Within r2SCAN ΔSCF on r2SCAN+rVV10 geometries, a surface Y atom (bonded to 5 O, and to O of the adsorbate; 1.2 Å below the adsorbate-free surface's top heavy atom; one of 2 alike) beside intact adsorbed HCOOH on clean bixbyite Y₂O₃(111) surface (coverage 0.52 per nm²) (remark: its lab check passed, but had no case like this; its calibration, in a metal, may not carry over; at best metastable, as a reacted form is lower; less sure for a transition metal in a compound) is found to have a core-level Y 3d5/2 binding energy (from the vacuum level of the adsorbate-free surface, calibrated to one measured line) of 160.97 eV.